Pt3SeS2 (#15) | DFT (r2SCAN) | formation energy per atom: -0.47 eV atom⁻¹
Sn2InSb (#160) | DFT (r2SCAN) | formation energy per atom: -0.10 eV atom⁻¹
Na2Li4Lu4O9 (C2/m) | hybrid DFT (HSE06) | formation energy per atom: -2.74 eV atom⁻¹
Sr2NaSbO (#123) | r2SCAN+rVV10 | formation energy per atom: -1.83 eV atom⁻¹